Relaxed structures from a DFT study of randomly placed Ta atoms on Sc sites in Al3Sc (Pm-3m); 12.0 per 100 lattice sites, or 48% of the Sc sites

They can include metastable forms, forms that only their symmetry keeps from distorting, and reference structures, such as a clean host or a free molecule. Many lattices were held, and may come from another functional. Learned potentials proposed many of the starting structures, and made any amorphous part.

A periodic cell (156 Al, 27 Sc and 25 Ta atoms), relaxed in PBEsol with the lattice free:
208
Lattice="-0.0004 8.0534 -12.0726 -0.0061 12.0804 8.0487 16.0633 -0.0059 -0.0034" pbc="T T T"
Sc 12.023 8.047 -12.069
Al 14.036 8.046 -10.06
Al 9.993 8.084 -10.076
Al 8.045 10.072 -10.066
Al 11.99 10.104 -10.077
Al 2.035 8.048 -10.046
Al 6.077 8.063 -10.044
Al 4.074 10.058 -10.036
Al 16.056 10.085 -10.04
Al 2.034 6.045 -8.051
Al 10.026 6.035 -8.067
Al 14.039 5.991 -8.064
Al 6.03 6.081 -8.054
Ta 8.071 8.008 -8.063
Sc 16.051 8.045 -8.054
Ta 4.012 8.059 -8.06
Sc 12.027 8.068 -8.066
Al 6.081 10.033 -8.059
Al 9.988 10.118 -8.068
Al 14.049 10.105 -8.053
Ta 12.057 12.041 -8.085
Al 2.022 10.074 -8.042
Ta 0.032 12.081 -8.02
Sc 4.037 12.085 -8.041
Ta 8.002 12.115 -8.005
Al 10.056 14.071 -8.036
Al 14.004 14.061 -8.047
Al 8.022 6.049 -6.058
Al 12.027 6.029 -6.063
Al 6.021 8.068 -6.068
Al 10.02 8.087 -6.065
Al 8.033 10.088 -6.076
Al 12.012 10.114 -6.052
Al 16.052 10.09 -6.051
Al 14.01 12.1 -6.058
Al 8.066 14.091 -6.058
Al 12.019 14.069 -6.058
Al 6.016 16.1 -6.058
Al 10.065 16.062 -6.061
Al 6.051 4.029 -6.042
Al 0.01 6.036 -6.05
Al 4.033 6.087 -6.039
Al 2.043 8.065 -6.038
Al 14.034 8.067 -6.049
Al 4.046 10.034 -6.044
Al 2 12.087 -6.041
Al 6.049 12.087 -6.042
Al 10.046 12.103 -6.049
Al 4.033 14.138 -6.042
Al 16.018 14.07 -6.048
Al 2.033 16.098 -6.037
Al 13.994 16.063 -6.042
Ta 8.024 4.063 -4.086
Ta 7.995 12.086 -4.056
Sc 4.035 4.017 -4.036
Sc 12.029 4.012 -4.047
Sc 16.059 4.022 -4.037
Al 10.019 6.029 -4.032
Al 14.038 6.038 -4.035
Al 2.026 6.066 -4.02
Al 6.033 6.057 -4.045
Ta 4.015 8.072 -4.005
Sc 8.044 8.068 -4.027
Sc 12.023 8.059 -4.029
Sc 16.043 8.067 -4.036
Al 2.017 10.064 -4.005
Al 6.028 10.073 -4.042
Al 10.018 10.123 -4.045
Al 14.038 10.083 -4.011
Ta 12.064 12.038 -4.028
Sc -0.003 12.092 -4
Sc 4.008 12.082 -4.044
Al 10.075 14.045 -4.044
Al 2.015 14.098 -4
Al 6.026 14.094 -4.04
Al 13.989 14.08 -4.003
Ta 4.013 16.085 -3.995
Sc 8.043 16.083 -4.016
Ta 12.028 16.119 -4.024
Sc 16.043 16.072 -4.023
Al 2.026 18.091 -4.012
Al 6.032 18.093 -4.036
Al 10.031 18.095 -4.047
Al 14.023 18.088 -4.014
Ta 8.039 20.046 -4.039
Sc 16.052 20.111 -4.012
Al 4.083 2.013 -2.011
Al 8.045 2.038 -1.987
Al 11.98 2.025 -2.002
Al 16.057 1.999 -2.022
Al 2.023 4.042 -2.012
Al 6.092 4.018 -2.02
Al 9.981 4.007 -1.98
Al 14.028 4.028 -2.009
Al 8.034 6.014 -2.021
Al 12.023 6.02 -1.996
Al 4.03 6.056 -2.025
Al 16.054 6.055 -2.003
Al 2.007 8.074 -1.999
Al 6.028 8.075 -2.029
Al 10.027 8.067 -2.012
Al 14.047 8.061 -1.992
Al -0.005 10.059 -1.968
Al 4.02 10.078 -2.003
Al 8.034 10.114 -2.032
Al 12.034 10.104 -2.004
Al 2.025 12.073 -1.969
Al 6.036 12.08 -2.019
Al 10.053 12.096 -2.033
Al 14.007 12.099 -1.961
Al 8.058 14.041 -2.03
Al 4.017 14.077 -2.004
Al 12.035 14.062 -1.991
Al 16.022 14.093 -1.952
Al 2.015 16.093 -2.004
Al 6.019 16.093 -2.03
Al 10.06 16.052 -2.024
Al 13.999 16.058 -1.966
Al 4.033 18.12 -2.006
Al 8.031 18.131 -2.028
Al 12.022 18.076 -2.014
Al 16.054 18.087 -2.001
Sc 4.047 0.003 -0.001
Al 2.026 2.016 0.018
Al 6.115 2.004 0.013
Al 9.962 2.05 0.012
Al 14.025 2.021 0.011
Sc 0.002 4.033 0.004
Sc 4.044 4.033 0.019
Ta 12.044 4.016 -0.016
Ta 7.994 4.105 0.032
Al 6.039 6.047 0.022
Al 10.034 6.006 0.034
Al 14.032 6.037 0.03
Al 1.999 6.062 0.011
Sc 4.047 8.047 0.01
Ta 16.037 8.026 -0.002
Sc 8.033 8.055 -0.01
Sc 12.01 8.053 0.005
Al 2.005 10.066 -0.002
Al 6.031 10.098 0.005
Al 10.015 10.09 0.004
Al 14.05 10.074 -0.001
Ta 0.018 12.048 0
Ta 12.007 12.025 0.042
Ta 4.045 12.086 0.01
Ta 8.012 12.066 -0.019
Al 10.052 14.047 -0.022
Al 2.002 14.075 -0.006
Al 6.031 14.057 -0.006
Al 14.021 14.102 -0.021
Ta 0.043 16.145 0.004
Sc 4.041 16.103 0.007
Sc 8.018 16.096 -0.032
Ta 11.968 16.14 0.014
Al 16.046 14.084 1.946
Al 14.045 16.077 1.941
Al 2.004 4.038 2.04
Al 6.074 4.016 2.042
Al 10.011 4.03 2.025
Al 14.028 4.043 2.03
Al 12.018 6.01 2.046
Al 16.029 6.034 2.023
Al 4.029 6.056 2.037
Al 10.027 8.032 2.047
Al 14.031 8.027 2.01
Al 2.002 8.057 2.001
Al 6.045 8.069 2.048
Al 16.057 10.038 1.968
Al 4.032 10.074 2.008
Al 8.034 10.082 2.038
Al 12.019 10.064 2.015
Al 2.024 12.065 1.972
Al 6.066 12.064 2.012
Al 9.995 12.071 2
Al 14.036 12.08 1.959
Al 4.038 14.071 1.999
Al 8.036 14.059 2.027
Al 12.02 14.087 1.95
Al 2.007 16.105 1.995
Al 10.003 16.083 1.995
Al 8.062 6.029 2.058
Al 2.01 6.048 4.023
Al 6.055 6.074 4.042
Ta 4.01 8.055 4
Ta 8.045 8.059 4.008
Ta 12.032 8.096 3.998
Sc 16.042 8.05 4.025
Al 6.054 10.033 4.03
Al 10.016 10.041 4.03
Al 2.023 10.051 4.001
Al 14.02 10.053 3.999
Sc 4.032 12.077 4.033
Sc 12.022 12.093 4.021
Sc 16.051 12.055 4.001
Al 2.013 14.085 3.992
Al 6.089 14.087 4.033
Al 9.966 14.101 4.038
Al 14.04 14.081 3.974
Ta 8.045 12.052 4.053
Al 4.044 10.019 6.041
Al 8.036 10.043 6.018
Al 12.011 10.029 6.03
Al 16.048 10.05 6.035
Al 2.013 12.056 6.037
Al 6.076 12.065 6.042
Al 9.991 12.081 6.043
Al 14.032 12.062 6.028

A periodic cell (156 Al, 27 Sc and 25 Ta atoms), relaxed in PBEsol with the lattice free:
208
Lattice="-12.0648 -8.0432 -4.0108 -8.0459 4.014 12.0557 -4.0144 12.0621 -8.0381" pbc="T T T"
Sc -16.063 4.003 -12.024
Al -14.046 4.001 -9.996
Al -12.031 6.04 -9.998
Al -10.071 8.041 -9.993
Ta -8.001 8.026 -8.055
Al -14.047 2.001 -8.03
Ta -12.043 4.013 -8.032
Ta -16.039 4.058 -8.045
Al -14.014 6.007 -8.018
Al -10.061 6.042 -8.021
Ta -12.075 8.044 -8.047
Al -6.064 10.043 -7.987
Al -12.014 -2.018 -6.057
Al -14.056 0.019 -6.078
Al -10.002 -0.007 -6.057
Al -16.066 2.019 -6.1
Al -12.037 2.03 -6.065
Al -18.086 3.997 -6.092
Al -14.013 4.016 -6.058
Al -10.067 4.028 -6.052
Al -10.042 8.032 -6.062
Al -16.035 6.013 -6.043
Al -12.025 6.02 -6.04
Al -8.079 6.061 -6.047
Al -14.021 8.027 -6.044
Al -6.078 8.066 -5.982
Al -8.062 10.033 -6.017
Al -4.028 10.043 -5.953
Al -6.068 12.017 -5.977
Al -18.093 2.012 -4.059
Al -14.047 2.017 -4.054
Al -10.086 6.041 -4.051
Ta -12.057 8.042 -4.06
Al -10.038 10.018 -4.058
Sc -12.049 -4.018 -3.992
Al -14.057 -2.003 -4.029
Al -9.986 -2.007 -4.024
Sc -16.079 0.014 -4.044
Sc -12.041 -0.003 -4.038
Ta -8.042 0.02 -4.02
Al -10.041 2.006 -4.034
Al -6.064 1.992 -3.996
Sc -16.068 4.017 -4.023
Ta -12.061 3.973 -3.989
Sc -8.057 4.021 -4.019
Sc -4.052 4.016 -4.01
Al -18.086 6.018 -4.022
Al -14.005 6.022 -4.037
Al -6.06 6.059 -4.027
Sc -16.071 8.037 -4.033
Ta -8.079 8.014 -4
Ta -4.043 8.003 -4.009
Al -14.043 10.026 -4.013
Al -6.052 10.061 -4.045
Ta -8.102 12.088 -4.005
Al -6.046 8.06 -2.065
Al -8.058 10.049 -2.073
Al -12.053 -6.047 -1.987
Al -14.072 -4.033 -2.002
Al -10.01 -4.012 -1.993
Al -16.082 -1.995 -2.005
Al -12.02 -1.994 -1.992
Al -8.03 -2.001 -1.99
Al -18.09 0.012 -2.006
Al -14.056 0.003 -1.992
Al -10.018 -0.001 -1.995
Al -6.076 -0.027 -1.969
Al -16.079 2.002 -2.004
Al -12.03 2 -2.006
Al -8.057 1.991 -1.984
Al -4.048 1.985 -1.99
Al -18.096 4.016 -1.991
Al -14.051 4.025 -2.021
Al -10.057 4.021 -2.009
Al -6.064 4.006 -1.993
Al -1.994 4.025 -2.016
Al -20.098 6.004 -1.979
Al -16.063 6.042 -1.996
Al -8.083 6.039 -2.019
Al -4.013 6.043 -2.027
Al -12.051 6.062 -2.038
Al -18.083 8.036 -1.989
Al -14.028 8.043 -1.983
Al -10.099 8.037 -2.036
Al -16.064 10.023 -1.979
Al -12.066 10.012 -1.99
Al -10.077 12.029 -2.017
Al -14.079 -6.079 -0.011
Sc -16.097 -4.034 -0.006
Sc -12.055 -4.032 -0.001
Al -14.072 -1.975 0.003
Al -10.019 -1.993 -0.014
Al -6.036 -2.03 0.011
Ta -16.098 0 -0.034
Ta -12.054 -0.005 0.003
Ta -8.069 0.013 0.01
Ta -4.001 -0.012 -0.021
Al -14.071 1.971 0.009
Al -10.034 2.002 -0.018
Al -6.064 1.98 -0.007
Al -2.017 1.986 0.019
Ta -20.097 4.014 0
Sc -16.064 4.022 0.005
Sc -12.081 4.028 0.004
Sc -4.012 4.026 -0.009
Ta -8.041 4.067 0
Al -10.062 6.041 -0.026
Al -6.047 6.033 -0.022
Al -14.077 6.08 0.001
Sc -20.101 8.032 0.027
Ta -16.121 8.023 -0.012
Ta -12.045 8.042 0.047
Sc -8.049 8.067 -0.014
Al -18.092 10.041 0.046
Al -14.061 10.01 0.012
Al -10.095 10.062 -0.012
Sc -8.035 12.047 -0.02
Ta -12.069 12.075 0.019
Al -10.059 14.049 0.009
Al -18.089 2.014 0.051
Al -22.09 5.999 0.065
Al -18.091 6.018 0.052
Al -14.077 -4.014 2
Al -16.089 -1.974 2.004
Al -12.059 -2 1.987
Al -8.013 -2.039 1.966
Al -14.099 0.002 1.986
Al -10.055 -0.014 1.979
Al -6.015 -0.045 1.963
Al -16.104 1.986 2.04
Al -12.071 1.985 1.996
Al -8.041 2.007 1.96
Al -4.035 1.958 1.993
Al -18.097 4.01 2.045
Al -14.091 4.018 2.018
Al -10.042 4.013 1.988
Al -6.046 4.005 1.98
Al -8.048 6.031 1.99
Al -16.107 6.053 2.04
Al -12.082 6.052 2.007
Al -14.113 8.051 1.987
Al -10.062 8.055 2.008
Al -16.102 10.026 2.029
Al -12.085 10.064 1.989
Al -8.043 10.073 2.023
Al -14.081 12.036 2.013
Al -10.054 12.056 2.028
Al -12.067 14.044 2.024
Al -18.08 0.026 2.055
Al -20.075 2.023 2.061
Al -22.082 4.022 2.075
Al -20.082 5.996 2.06
Al -18.075 8.033 2.054
Sc -16.083 -4.034 4.027
Al -18.094 -1.973 4.036
Al -14.082 -2.007 4.018
Ta -16.057 -0.036 4.022
Sc -12.058 -0.021 4.039
Sc -8.049 -0.021 3.996
Al -22.086 2.027 4.025
Al -18.066 1.994 4.032
Al -14.124 1.998 4.026
Al -10.057 1.993 4.002
Al -6.044 1.989 3.989
Ta -20.065 3.994 4.031
Ta -16.053 4.04 4.006
Sc -12.079 4.009 4.011
Sc -8.038 4.017 4.02
Al -18.085 6.028 4.028
Al -14.115 6.042 4.016
Al -10.059 6.034 4.02
Al -6.022 6.051 4.027
Sc -8.047 8.05 4.017
Ta -16.068 8.064 4.021
Sc -12.065 8.063 4.036
Al -14.107 10.055 4.017
Ta -20.135 -0.037 4.053
Al -10.031 10.081 4.056
Sc -12.076 12.058 4.055
Al -20.09 -2.005 6.042
Al -16.084 -1.986 6.049
Al -18.052 0.023 6.011
Al -14.118 0.006 6.049
Al -16.102 2.005 6.025
Al -12.109 1.997 6.039
Al -8.044 1.981 6.04
Al -4.032 1.993 6.008
Al -14.129 4.004 6.035
Al -10.067 4.01 6.03
Al -6.029 4.029 6.028
Al -16.108 6.011 6.006
Al -12.092 6.024 6.034
Al -8.033 6.048 6.049
Al -14.104 8.042 6.022
Al -18.088 -4.023 6.054
Al -10.037 -0.047 6.053
Al -10.039 8.069 6.058
Al -12.059 10.066 6.054
Sc -12.091 -0.007 8.05
Al -18.078 -2.007 8.058
Ta -16.084 -0.04 8.08
Al -14.143 2.001 8.064
Al -10.058 1.98 8.059
Sc -12.088 4 8.051
Sc -8.042 4.012 8.056
Al -10.054 6.03 8.051
Al -12.106 1.99 10.091
Al -10.064 4 10.073

A periodic cell (156 Al, 27 Sc and 25 Ta atoms), relaxed in PBEsol with the lattice free:
208
Lattice="-4.0189 12.09 -0.002 0.0002 0.0028 -16.0939 -16.0554 -4.0233 0.0009" pbc="T T T"
Al -14.06 -2.034 -16.081
Al -10.037 -1.984 -16.072
Sc -16.07 0.016 -16.083
Ta -12.067 -0.024 -16.077
Ta -7.984 -0.026 -16.086
Ta -3.999 -0.02 -16.088
Ta -0.05 -0.006 -16.077
Al -14.026 2.005 -16.074
Al -10.022 2.036 -16.05
Al -6.027 2.036 -16.06
Al -2.038 2.011 -16.081
Sc -16.08 4.023 -16.088
Ta -4.011 4.044 -16.062
Al -6.021 6.011 -16.069
Al -14.048 6.056 -16.068
Sc -4.037 8.047 -16.075
Ta -16.056 8.069 -16.081
Sc -12.017 8.062 -16.069
Sc -8.02 8.054 -16.076
Al -10.019 10.102 -16.064
Al -6.03 10.104 -16.089
Al -10.029 6.014 -16.036
Al -16.076 -2.025 -14.066
Al -12.038 -2.01 -14.11
Al -8.015 -1.982 -14.072
Al -14.054 -0.003 -14.083
Al -10.007 0.042 -14.123
Al -6.026 0.039 -14.097
Al -2.01 0.026 -14.082
Al -16.053 2.006 -14.073
Al -12.006 2.04 -14.108
Al -8.022 2.039 -14.122
Al -4.033 2.032 -14.097
Al -18.078 4.043 -14.085
Al -14.017 4.031 -14.082
Al -10.018 4.022 -14.072
Al -6.037 4.007 -14.086
Al -2.031 3.997 -14.062
Al -4.044 6.007 -14.065
Al -16.055 6.076 -14.099
Al -18.097 8.084 -14.108
Al -14.039 8.075 -14.096
Al -6.038 8.05 -14.061
Al -8.039 10.093 -14.077
Al -4.037 10.11 -14.083
Al -12.008 6.023 -14.041
Al -8.04 6.008 -14.02
Al -10.019 8.051 -14.035
Al -14.083 -2.014 -12.097
Al -9.989 -1.994 -12.082
Ta -16.053 0.021 -12.083
Sc -12.031 -0.009 -12.087
Ta -8.037 0.013 -12.118
Sc -4.023 -0.007 -12.073
Al -14.042 2.017 -12.096
Al -10.004 2.036 -12.122
Al -6.028 2.015 -12.109
Al -1.999 2.024 -12.09
Ta -12.063 4.002 -12.069
Ta -4.019 4.023 -12.06
Sc -16.067 4.054 -12.085
Al -10.033 6.039 -12.089
Al -6.053 6.022 -12.087
Al -2.023 6.01 -12.08
Al -18.081 6.08 -12.077
Al -13.999 6.063 -12.085
Ta -20.069 8.065 -12.093
Sc -16.036 8.079 -12.076
Ta -12.046 8.108 -12.118
Ta -8.009 8.123 -12.085
Sc -4.025 8.07 -12.083
Al -10.062 10.084 -12.061
Al -6.023 10.098 -12.059
Ta -7.991 3.986 -12.043
Al -16.079 -2.021 -10.104
Al -12.019 -2.008 -10.074
Al -8.004 -2.003 -10.058
Al -14.07 -0.006 -10.088
Al -9.978 -0.002 -10.086
Al -6.048 -0.01 -10.058
Al -1.996 0.002 -10.067
Al -16.06 2.005 -10.085
Al -12.02 2.018 -10.094
Al -8.011 1.985 -10.097
Al -4.02 1.997 -10.084
Al -18.085 4.038 -10.066
Al -14.039 4.041 -10.089
Al -10.028 4.043 -10.127
Al -6.01 4.013 -10.099
Al -2.012 4.003 -10.106
Al -4.029 6.031 -10.085
Al -16.06 6.064 -10.07
Al -12.013 6.081 -10.121
Al -8.045 6.064 -10.133
Al -18.101 8.07 -10.079
Al -13.992 8.083 -10.063
Al -10.071 8.083 -10.102
Al -6.024 8.083 -10.075
Al -8.045 10.096 -10.057
Al -4.039 10.097 -10.041
Al -14.075 -2.008 -8.052
Al -9.973 -2.012 -8.073
Sc -16.086 0.009 -8.051
Sc -12.043 -0.006 -8.069
Ta -3.992 0.022 -8.053
Ta -0.016 0.046 -8.089
Al -14.061 2.013 -8.062
Al -10.016 2.013 -8.082
Al -6.002 1.986 -8.078
Al -2.015 1.987 -8.055
Sc -16.076 4.042 -8.057
Sc -12.032 4.024 -8.073
Sc -8.015 4.047 -8.074
Sc -4.013 4.014 -8.066
Al -6.006 6.048 -8.07
Al -14.042 6.062 -8.075
Al -10.036 6.063 -8.106
Ta -4.01 7.989 -8.099
Sc -16.079 8.073 -8.057
Sc -8.015 8.064 -8.07
Al -10.067 10.096 -8.09
Al -5.978 10.097 -8.055
Ta -8.023 0.055 -8.032
Al -2.031 6.045 -8.043
Al -18.144 6.05 -8.039
Ta -12.044 8.016 -8.021
Al -6.001 -0.001 -6.076
Al -1.96 -0.004 -6.053
Al -10.032 8.078 -6.061
Al -5.964 8.083 -6.056
Al -12.027 10.083 -6.086
Al -7.994 10.103 -6.071
Al -4.034 10.085 -6.063
Al -16.079 -2.029 -6.011
Al -12.056 -2.009 -6.034
Al -14.077 -0.008 -6.025
Al -10.019 -0.003 -6.042
Al -16.101 2.01 -6.013
Al -12.048 2.013 -6.036
Al -8.005 2.019 -6.048
Al -3.992 2.003 -6.039
Al -18.142 4.047 -6.03
Al -14.064 4.034 -6.036
Al -10.026 4.037 -6.039
Al -5.999 4.026 -6.032
Al -2.021 4.021 -5.995
Al -7.996 6.048 -6.046
Al -16.115 6.056 -6.035
Al -12.038 6.053 -6.049
Al -4.016 6.065 -6.002
Al -18.136 8.06 -6.031
Al -14.043 8.073 -6.048
Ta -16.062 -3.988 -3.97
Al -14.085 -2.004 -3.999
Al -10.03 -2.006 -4.002
Ta -16.056 0.002 -4.013
Sc -12.04 -0.002 -4.008
Sc -8.014 0.012 -4
Sc -4.01 0.002 -4.028
Al -14.074 2.003 -4.002
Al -10.03 2.016 -3.975
Al -6.002 2.018 -3.992
Al -1.996 2.028 -4.002
Sc -16.086 4.046 -4.007
Sc -12.043 4.028 -4.007
Sc -8.01 4.022 -4.013
Ta -4.028 3.98 -4.03
Al -10.022 6.048 -4.013
Al -5.97 6.041 -4.015
Al -2.067 6.026 -4.014
Al -18.126 6.071 -4.023
Al -14.062 6.054 -4.011
Sc -16.069 8.074 -4.023
Sc -12.039 8.076 -4.007
Sc -8.01 8.074 -4.031
Ta -4.042 8.099 -3.98
Al -10.023 10.087 -4.046
Al -5.983 10.101 -4.041
Al -16.08 -2.012 -1.998
Al -12.059 -2.01 -1.962
Al -8.027 -2.001 -1.978
Al -14.061 -0.013 -1.987
Al -5.998 0.03 -1.966
Al -2.004 0.026 -1.987
Al -16.092 1.997 -2.016
Al -4.006 2.034 -1.965
Al -18.104 4.036 -2.008
Al -14.053 4.028 -1.988
Al -10.029 4.017 -1.954
Al -5.989 4.016 -1.965
Al -2.042 4.015 -2.023
Al -12.041 6.039 -1.978
Al -8.007 6.038 -1.995
Al -4.018 6.009 -2.033
Al -16.09 6.073 -1.99
Al -18.104 8.081 -1.972
Al -14.064 8.075 -1.974
Al -10.025 8.061 -2
Al -6.012 8.061 -2.006
Al -8.007 10.095 -1.998
Al -4.033 10.109 -2.005
Al -10.029 0.017 -1.94
Al -12.029 2.006 -1.944
Al -8.014 2.027 -1.931
Ta -12.074 4.041 0
Ta -8.024 4.092 -0.022
Al -2.034 6.023 -0.008
Al -18.091 6.093 -0.004
